Computed values

[PBE] rhombohedral Mn3NiLi2O8 [R-3m] (remark: not the ground state): volume per atom = 10.0 Å^3/atom
[PET-OMat-S (machine-learned potential)] monoclinic Nb3TaP4 [C2], biaxially strained by +3% in the (001) plane: strain energy = 33.81 meV/atom, mean in-plane stress σ∥ (positive = tensile) = 10.60 GPa